{"formula": "AsTe", "sg": "P-3m1", "case": "electrons", "xc": "r²SCAN+SOC", "remark": "The undoped crystal's own electrons and holes change the coefficient by 10 μV/K or more up to 10²⁰ per cm³ at 300 K, up to 10²⁰ at 600 K and up to 10²⁰ at 900 K, and the second set's often at heavier doping and lower temperature too. Those values hang on the overlap, and on giving electrons and holes the same relaxation time. r2SCAN can close a real gap", "highest power factor over relaxation time (300 K) [×10¹⁰ W/(m K² s)]": 16, "highest power factor over relaxation time (600 K) [×10¹⁰ W/(m K² s)]": 45, "highest power factor over relaxation time (900 K) [×10¹⁰ W/(m K² s)]": 76}
{"formula": "Ti2Pt2InSb (titanium platinum indium antimonide)", "sg": "No. 122", "case": "CB electrons", "xc": "HSE06+SOC", "highest power factor over relaxation time (300 K) [×10¹⁰ W/(m K² s)]": 13, "highest power factor over relaxation time (600 K) [×10¹⁰ W/(m K² s)]": 30, "highest power factor over relaxation time (900 K) [×10¹⁰ W/(m K² s)]": 43}
{"formula": "BaSrGe", "sg": "Pnma", "case": "electrons", "xc": "HSE06+SOC", "highest power factor over relaxation time (600 K) [×10¹⁰ W/(m K² s)]": 7.9, "highest power factor over relaxation time (900 K) [×10¹⁰ W/(m K² s)]": 17}
{"formula": "YAsTe", "sg": "No. 62", "case": "CB electrons", "xc": "r²SCAN+SOC", "remark": "The undoped crystal's own electrons and holes change the coefficient by 10 μV/K or more up to 10²⁰ per cm³ at 300 K, up to 10²⁰ at 600 K and up to 10²⁰ at 900 K, and the second set's often at heavier doping and lower temperature too. Those values hang on the overlap, and on giving electrons and holes the same relaxation time. r2SCAN can close a real gap. HSE06 gives these bands no gap", "highest power factor over relaxation time (300 K) [×10¹⁰ W/(m K² s)]": 6.7, "highest power factor over relaxation time (600 K) [×10¹⁰ W/(m K² s)]": 19, "highest power factor over relaxation time (900 K) [×10¹⁰ W/(m K² s)]": 39}
{"formula": "hexagonal GaS", "case": "holes", "xc": "HSE06+SOC", "highest power factor over relaxation time (900 K) [×10¹⁰ W/(m K² s)]": 31}
{"formula": "alpha-KB3H8", "case": "holes", "xc": "HSE06+SOC", "highest power factor over relaxation time (300 K) [×10¹⁰ W/(m K² s)]": 24, "highest power factor over relaxation time (600 K) [×10¹⁰ W/(m K² s)]": 29, "highest power factor over relaxation time (900 K) [×10¹⁰ W/(m K² s)]": 29}
{"formula": "PdSi3P2", "sg": "No. 1", "case": "CB electrons", "xc": "HSE06+SOC", "highest power factor over relaxation time (300 K) [×10¹⁰ W/(m K² s)]": 10, "highest power factor over relaxation time (600 K) [×10¹⁰ W/(m K² s)]": 31, "highest power factor over relaxation time (900 K) [×10¹⁰ W/(m K² s)]": 52}
{"formula": "SrAlO(BO3)", "sg": "No. 56", "case": "holes", "xc": "r²SCAN+SOC", "remark": "The holes are so heavy that they may hop rather than move in bands, which the calculation assumes", "highest power factor over relaxation time (300 K) [×10¹⁰ W/(m K² s)]": 9.7}